DFT results

formula & space group & method & frequency of the lowest Γ-point optical mode (negative values denote imaginary frequencies) [1/cm] \\
\hline
Ag2MgGeS4 & I-4 & PET-MAD-S 1.6 (machine-learned potential) & 34.23 \\